DFT results

periclase (MgO), Ti–Ga complex (Ti$_{Mg}$–Ga$_{Mg}$), charge 0, spin 1/2, about C2v symmetry, nucleus: O with 4 Mg at 1.90 to 2.15 Å and 1 Ti at 2.05 Å, 2.05 Å from the atom with the most spin, mean of 2 alike; hybrid DFT (HSE06) (remark: this charge is never the stable one); integrated p spin density inside the atomic PAW sphere -0.002 electrons
monoclinic ZrO$_{2}$ (No. 14), S at the O position (S$_{O}$), charge +1, spin 1/2, on the O site with 3 Zr at a mean 2.09 Å, about C1 symmetry, nucleus: O with 3 Zr at 2.08 to 2.16 Å, 2.6 Å from the atom with the most spin; hybrid DFT (HSE06) (remark: this charge is never the stable one); integrated p spin density inside the atomic PAW sphere 0.020 electrons
monoclinic HfO$_{2}$ (No. 14), Sc–Mg complex (Sc$_{Hf}$–Mg$_{Hf}$), charge 0, spin 1/2, about C1 symmetry, nucleus: O with 2 Hf at 2.01 to 2.09 Å and 1 Sc at 2.10 Å, 2.56 Å from the atom with the most spin; hybrid DFT (HSE06); integrated p spin density inside the atomic PAW sphere 0.044 electrons
wurtzite ZnO (No. 186), vacancy–S complex (V$_{Zn}$–S$_{O}$), charge -1, spin 1/2, about Cs symmetry, nucleus: O with 3 Zn at 1.90 Å, 2.99 Å from the atom with the most spin; hybrid DFT (HSE06) (remark: this charge is never the stable one); integrated p spin density inside the atomic PAW sphere 0.087 electrons